First-principles data

With r2SCAN+rVV10//rev-vdW-DF2, we obtain for the reaction Me-amd* + HCOOH* → HMe-amd* + HCOO* on Ru(0001) (HMe-amd: N,N'-dimethylacetamidine, Me-amd: N,N'-dimethylacetamidinate) (remark: not checked against measurements) a ΔE_rxn (species adsorbed separately) of -0.82 eV.

With rev-vdW-DF2, we obtain for the surface reaction CN(a) → C(a) + N(a) on the Mo(321) facet (remark: not checked against measurements) a ΔE_rxn (species adsorbed separately) of -0.22 eV.